Calculated properties

According to r2SCAN-D4//ωB97X-D3(BJ), MoO<sub>2</sub>Br<sub>2</sub> + Si<sub>2</sub>Cl<sub>6</sub> → MoO<sub>2</sub>(SiCl<sub>3</sub>)Br + SiBrCl<sub>3</sub> (silylation, gas phase) (remark: not checked against measurements; a species has a lower, rearranged form) has a ΔH<sub>rxn</sub> at 298 K of 48.4 kJ/mol.

According to r2SCAN-D4//ωB97X-D3(BJ), the metathesis reaction Ir(CH<sub>3</sub>)<sub>3</sub>F<sub>3</sub> + Al(CH<sub>3</sub>)<sub>3</sub> → Ir(CH<sub>3</sub>)<sub>4</sub>F<sub>2</sub> + Al(CH<sub>3</sub>)<sub>2</sub>F in the gas phase (remark: not checked against measurements; strong spin-orbit coupling is left out) has a ΔH<sub>rxn</sub> at 298 K of -151.6 kJ/mol.

According to ωB97M-V//ωB97X-D3(BJ), the gas-phase oxidative addition of HBr to Rh(CH<sub>2</sub>CHCH<sub>2</sub>)(CO) to form RhH(CH<sub>2</sub>CHCH<sub>2</sub>)Br(CO) (remark: this method missed its lab check on transition metals' reaction enthalpies) has a ΔH<sub>rxn</sub> at 298 K of -127.4 kJ/mol, a Gibbs free energy of reaction at 100 °C and 1 bar of -73.2 kJ/mol, a Gibbs free energy of reaction at 200 °C and 1 bar of -58.4 kJ/mol, a Gibbs free energy of reaction at 300 °C and 1 bar of -43.7 kJ/mol and a Gibbs free energy of reaction at 400 °C and 1 bar of -29.0 kJ/mol.

At the CCSD(T)//ωB97X-D3(BJ) level, the gas-phase protolysis Si(CH3)(OH)3 + H2O → Si(OH)4 + CH4 shows a ΔH<sub>rxn</sub> at 298 K of -115.0 kJ/mol.